{"formula": "stannite CZTS", "case": "temperature: 600", "xc": "a constant relaxation time in r²SCAN with spin-orbit coupling", "Seebeck coefficient without doping at 600 K [μV/K]": -176}
{"formula": "CaNd3ON3", "sg": "P4/mmm", "case": "temperature: 600", "xc": "a constant relaxation time in r²SCAN with spin-orbit coupling", "Seebeck coefficient without doping at 600 K [μV/K]": -92}
{"formula": "rhombohedral antimony telluride", "case": "temperature: 600", "xc": "a constant relaxation time in r²SCAN with spin-orbit coupling", "Seebeck coefficient without doping at 600 K [μV/K]": 72}
{"formula": "α-palladium(II) chloride", "case": "temperature: 600", "xc": "a constant relaxation time in r²SCAN with spin-orbit coupling", "Seebeck coefficient without doping at 600 K [μV/K]": -54}
{"formula": "Na2AuBi", "sg": "Cmcm, orthorhombic", "case": "temperature: 600", "xc": "a constant relaxation time in r²SCAN with spin-orbit coupling", "Seebeck coefficient without doping at 600 K [μV/K]": 6}
{"formula": "ferroselite (iron diselenide)", "case": "temperature: 600", "xc": "a constant relaxation time in r²SCAN with spin-orbit coupling", "Seebeck coefficient without doping at 600 K [μV/K]": 97}
{"formula": "Hg5O2", "sg": "P-1", "case": "temperature: 600", "xc": "a constant relaxation time in r²SCAN", "Seebeck coefficient without doping at 600 K [μV/K]": -30}